Computed values

We ran r²SCAN on Cd4HgS4Se (#160) and found that its energy of formation is -0.69 eV/atom.
When TaIrCoNi (#119) is calculated with MACE-MPA-0 (machine-learned potential), the elastic constant C44 is 126.4 GPa, the Poisson's ratio (Hill average) is 0.312, the longitudinal speed of sound in a polycrystal is 5.044 km/s, the transverse speed of sound in a polycrystal is 2.635 km/s and the elastic Debye temperature is 369.5 K.
When AgBiS (#62) is calculated with r²SCAN, the density is 6.798 g/cm³, the mean distance to the nearest neighbour is 2.529 Å, the lattice constant a is 12.37 Å, the lattice constant b is 4.388 Å, the lattice constant c is 6.278 Å and the mean distance from the Bi site to its 4 nearest neighbours is 2.943 Å.
We ran r²SCAN on ZnGa2SnN4 (#121) (remark: without LO-TO splitting) and found that its top optical phonon is 673 cm-1.